amorphous InGaZnO$_4$ cooled from the melt at 3 K/ps, 24 Ga atoms, defect-free, quenched sample 2
functional: r2SCAN meta-GGA
remark: not checked against measurements; a learned potential made the glass
standard deviation over atoms of the initial-state Ga 1s shift: 0.20 eV
lowest initial-state Ga 1s binding-energy shift (relative to their mean): -0.36 eV
highest initial-state Ga 1s binding-energy shift (relative to their mean): 0.45 eV